Computed values

r2SCAN meta-GGA gives a neutral Ni-on-Ir antisite in HfIrRhNi (Pmmm) (32-atom cell) a D(E) averaged from about 0.4 eV below to about 0.4 eV above EF of 0.810 states/eV per atom.
DD-r2SCANH predicts that tetragonal BaCuAsS4 (I-4, no. 82) has a calculated width of the largest electronic gap close to EF of 2.372 eV and a calculated highest occupied to lowest unoccupied eigenvalue gap of 2.372 eV.
HSEsol predicts that the (010) surface of Ba2SrAg (Pnma) (11.1 Å film) has a calculated energy band gap of 0.00 eV.
r2SCAN meta-GGA gives δ-Ni2Al3 (P-3m1) a volume of 13.5 A^3/atom.
HSE06 hybrid DFT gives the (100) face of tetragonal CaAg2GaS4 (I-42m, no. 121) (film 10.2 angstroms in thickness) (remark: doubtful: it includes the strain energy of another functional's geometry) a surface energy σ of 0.36 J/m2.
r2SCAN+SOC predicts that LaRhCuZn (R3m) (remark: doubtful: it includes the strain energy of another functional's geometry) has a heat of formation of -0.47 eV per atom.
r2SCAN meta-GGA gives the (010) face of orthorhombic KLi2As (Pmmn, no. 59) (film 9.9 angstroms in thickness) a VBM depth below vacuum of 3.03 eV.
rev-vdW-DF2 gives the (100) surface of LaIr2B2C (I4/mmm) (3.8 Å film) (remark: doubtful: it includes the strain energy of another functional's geometry) a surface energy σ of 2.31 J/m2.
DFT (PBEsol) gives HfTiC2 (P4/nmm) a D(E) averaged from about 0.4 eV below to about 0.4 eV above EF of 0.158 states/eV per atom.
DFT (PBEsol) predicts that tetragonal Sr2PdAg3Sb4 (P-4m2, no. 115) has a heat of formation of -0.51 eV per atom.
r2SCANh predicts that monoclinic Pb2Sn6Se5S3 (Cm, no. 8) has a calculated energy band gap of 1.04 eV.
PBEsol+DMFT gives Sc2RuIn (P4/mmm) a largest long-lived d-shell local moment in the paramagnetic state of 0.023 Bohr magnetons, a largest unscreened (instantaneous) d-shell local moment of 1.455 Bohr magnetons and a quasiparticle mass renormalization of 1.033.
r2SCAN+rVV10 gives the (100) face of monoclinic Ag2Al (C2/m, no. 12) (film 19.8 angstroms in thickness) a calculated energy band gap of 0.00 eV.
r2SCAN meta-GGA predicts that WNi3 (I4/mmm) has a lattice parameter along the a axis of 3.549 angstrom, a unit-cell parameter c of 7.360 angstrom, a density of 12.89 g/cm³, a mean nearest-neighbour distance of 2.509 angstrom and a minimum interatomic distance of 2.509 angstrom.
DFT (PBEsol) predicts that a neutral O monovacancy in orthorhombic NiSbO2 (C222_1, no. 20) (32-atom supercell) has a D(E) averaged from about 0.4 eV below to about 0.4 eV above EF of 0.274 states/eV per atom, a spin polarization near EF of -37.13 %, a net μ_spin per cell of 6.213 Bohr magnetons and a largest local magnetic moment (spin contribution) of 0.938 Bohr magnetons.
vdW-DF3-opt2 predicts that the (010) face of orthorhombic InGa2N2As (Imm2, no. 44) (film 5.4 angstroms in thickness) has a calculated energy band gap of 0.00 eV.
DFT-LDA predicts that the (100) surface of Cd2ZnSeTe2 (Cmc21) (19.8 Å film) has a VBM depth below vacuum of 5.53 eV.
DFT (PBEsol) gives trigonal Al2GaB3N6 (P31m, no. 157) a calculated energy band gap of 3.86 eV.
HSE06 hybrid DFT gives the (010) face of orthorhombic BaZnO2 (Pna2_1, no. 33) (film 11.0 angstroms in thickness) a calculated min. direct gap of 3.533 eV.
HSE06 hybrid DFT predicts that a (100) film of La2Pd2Ge (about 11 Å thick (on the ordered crystal's own axes)) has a calculated energy band gap of 0.00 eV.
HSE06 hybrid DFT predicts that cubic Fr2ScAgCl6 (Fm-3m, no. 225) has a calculated energy band gap of 4.95 eV.
PET-MAD-S 1.6 (machine-learned potential) gives cubic ordered LuSe0.25S0.75 (Pm-3m, no. 221) a volume of 20.1 A^3/atom.
vdW-DF2 gives NiSn (P63/mmc) a D(E) averaged from about 0.2 eV below to about 0.2 eV above EF of 0.528 states/eV per atom and a Fermi velocity averaged over the Fermi surface of 6.955 10⁵ m/s.
HSE06 hybrid DFT gives orthorhombic Ag2In (Pnma, no. 62) a calculated energy band gap of 0.00 eV.